Simulation summary

## freestanding ZrO2 membrane with (101) faces and 4 cation layers, derived from the polar oIII polymorph (Pca2_1), polar c axis, 37 Å² surface cell with 3 H2O adsorbed per face and 1 H⁺ moved from the P+ face to the P− face
one-shot HSE06 on r²SCAN+rVV10 orbitals and geometries results
remark: not checked against measurements; sensitive to the arrangement of H; the k-mesh can miss a band edge
ionization energy at the positive polar face: 6.35 eV
ionization energy of the negative polar surface: 6.70 eV
χ (P⁺ surface): 0.88 eV
χ (P⁻ surface): 1.23 eV
theoretical E_gap (counting any surface states): 5.5 eV

## freestanding Hf0.5Zr0.5O2 membrane with (010) faces and 6 cation layers, derived from the polar oIII polymorph (Pca2_1), polar along c, Hf and Zr ordered in alternate layers, after adsorption of 2 NH3 on each face of the 27 Å² cell
r²SCAN+rVV10 results
remark: the same calculation in HSE06 missed its lab check; sensitive to the arrangement of H; the k-mesh can miss a band edge
ionisation energy from the bulk band edge (mean of both faces): 4.52 eV

## a free-standing (100) film of 6 cation layers cut from monoclinic (P21/c) HfO2, 1×2 cell, bare
r²SCAN+rVV10 results
remark: not checked against measurements; the k-mesh can miss a band edge
mean IE of the two faces: 7.56 eV
χ (mean of both faces): 3.37 eV
theoretical E_gap (counting any surface states): 4.2 eV

## free-standing α-Al2O3 in the corundum structure (R-3c, (0001) slab, thickness = 8 cation layers), -2% biaxially strained bare slab, indexed to a 4.8 × 4.8 × 13.0 Å cell
one-shot HSE06 on r²SCAN+rVV10 orbitals and geometries results
remark: not checked against measurements; the k-mesh can miss a band edge
mean IE of the two faces: 7.02 eV
χ (mean of both faces): 1.14 eV
theoretical E_gap (counting any surface states): 5.9 eV